Computed values

Crystal; Space group; Theory; Remark; Calculated energy band gap [eV]
cubic CaYGa2; Fm-3m, no. 225; DFT (r2SCAN); -; 0.0
RbAgZn2Cl6; C2/c; hybrid DFT (HSE06); -; 4.5
orthorhombic Ca2Ag3F7; Cmc21, no. 36; hybrid DFT (HSE06); -; 3.3
rhombohedral ordered SnTe0.5Se0.5; R-3m, no. 166; hybrid DFT (HSE06); -; 0.0
cubic Na6SnI8; Fm-3m, no. 225; r²SCAN+rVV10; -; 3.0
Pd4CuSb; C2/m; DFT (r2SCAN); -; 0.0
monoclinic Tl2VF5; C2/c, no. 15; hybrid DFT (HSE06); -; 3.6
trigonal Cs3Mg2HgF9; P-3m1, no. 164; DFT (r2SCAN); -; 4.0
Cs2HgPtCl6; I4/mmm; hybrid DFT (HSE06); -; 2.4
monoclinic BaAu3Bi; C2/m, no. 12; r²SCAN+rVV10; -; 0.0
triclinic BiMn(BO3)2; P-1, no. 2; hybrid DFT (HSE06); -; 2.4
triclinic C20H28Cd3N2O20; P-1, no. 2; hybrid DFT (HSE06); -; 4.1
Ag3Bi3SnSe8; R-3m; hybrid DFT (HSE06); -; 0.4
orthorhombic Lu3TaO7; C2221, no. 20; GW (G₀W₀@r²SCAN); -; 5.6
orthorhombic Zr3O3N2; Cmc21, no. 36; DFT (r2SCAN); -; 3.2
monoclinic RbLiPuBr5; C2/c, no. 15; hybrid DFT (HSE06); -; 3.3
Cu2ScTe3; C2/m; hybrid DFT (HSE06); -; 0.0
trigonal AgPtAuF6; P-31c, no. 163; hybrid DFT (HSE06); -; 2.7
K3PmTb2Te6; C2/m; hybrid DFT (HSE06); 4f levels left out; 1.9
NiMnSe2; P4/mmm; hybrid DFT (HSE06); -; 0.6
Ca2AgCuF8; P-1; hybrid DFT (HSE06); -; 3.1
weberite-type Ho3TaO7; -; GW (G₀W₀@r²SCAN); 4f levels left out; 5.8
orthorhombic Sr2RhAuIn4; Amm2, no. 38; DFT (r2SCAN); -; 0.0
monoclinic PtAl3; P21/m, no. 11; DFT (r2SCAN); -; 0.0
monoclinic SrTeO4; P2/c, no. 13; hybrid DFT (HSE06); -; 3.7
orthorhombic KAuSe5; Ibam, no. 72; hybrid DFT (HSE06); -; 1.8
monoclinic RbBaPSe4; P21/m, no. 11; hybrid DFT (HSE06); -; 2.3
tetragonal NaLiCoBr4; I-4, no. 82; hybrid DFT (HSE06); -; 4.1
Ba2TaMoN5; Cmc21; DFT (r2SCAN); -; 1.7
orthorhombic OsOF3; P212121, no. 19; hybrid DFT (HSE06); -; 2.1
monoclinic FeSbO2F2; C2/c, no. 15; GW (G₀W₀@r²SCAN); -; 3.0
CsBO2; R-3c; hybrid DFT (HSE06); -; 5.5